DFT results

SCAN gives Al1 As4 Ga1 In2 [P-4m2, No. 115] (same cell size and shape as In2GaAlSb4) a calculated band gap of 0.00 eV. r²SCAN gives Ni1 P4 Si3 [I-42m, No. 121] a calculated band gap of 0.45 eV. HSE06@PBE gives MgCd2S3 [P63mc] a calculated band gap of 2.50 eV. rVV10 predicts that WMo3S8 [P-6m2] has a calculated band gap of 0.82 eV. HSE06+D3(BJ)-ATM predicts that Al2 Bi1 La1 O6 [I-42m, No. 121] (external pressure of 1.5 GPa) has a calculated band gap of 3.73 eV. PBEsol predicts that Cd2 O3 Zn1 [Imm2, No. 44] has a calculated band gap of 0.00 eV. As measured, unstrained NiSi (Pnma) has a band gap of 0 eV (metallic, no gap). LDA predicts that B31 nickel monosilicide (ε_biax = +2.4% in the (001) plane, all other strains zero) has a calculated band gap of 0.00 eV. LDA predicts that Cu2 Ga1 O4 Sc1 [C2/m, No. 12] (same cell size and shape as ScCu2AlO4) has a calculated band gap of 1.56 eV. GW (G0W0 from LDA) predicts that Mo2 S2 Se1 Te1 [P3m1, No. 156] (+3% equibiaxial strain in (0001)) (remark: doubtful) has a calculated band gap of 0.56 eV. HSE06 predicts that As1 Bi1 Se1 Te2 [R3m, No. 160] (same cell size and shape as BiSbSeTe2) has a calculated band gap of 0.29 eV. PW91 gives La2 Mn1 O6 Si1 [P-1, No. 2] (remark: not the ground state) a calculated band gap of 1.75 eV. rSCAN gives Cr1 Hf1 Sb2 [P-3m1, No. 164] (+2% equibiaxial strain in (0001)) a calculated band gap of 0.00 eV. AM05 gives cesium lead iodide dibromide [P4/mmm, No. 123] a calculated band gap of 1.40 eV. PBE0@PBE predicts that Al1 Ga1 In2 S6 [R3, No. 146] has a calculated band gap of 2.22 eV. PBE gives Cu1 Ga1 N2 Rb1 [P-4m2, No. 115] (same cell size and shape as RbScCuN2) a calculated band gap of 0.00 eV. PBE gives Ta3NbC4 [Cmmm] (+1.5% uniaxial strain along [001]) a calculated band gap of 0.00 eV.